NiPd3 (space group No. 58) was studied in r²SCAN (remark: metallic, and in good metals electrons carry most of the heat), where its bulk over shear modulus equals 2.82, its longitudinal sound speed equals 4.87 km/s, its transverse sound speed equals 2.39 km/s, its mean sound speed equals 2.68 km/s, its Debye temperature equals 330 K and its minimum lattice thermal conductivity equals 0.92 W/(m K).

Within r²SCAN, Er3CuGeS7 (space group No. 173) is found to have an elastic constant (C11) of 134 GPa, an elastic constant (C12) of 43.4 GPa, an elastic constant (C13) of 55.1 GPa, an elastic constant (C33) of 68.0 GPa and an elastic constant (C44) of 40.8 GPa.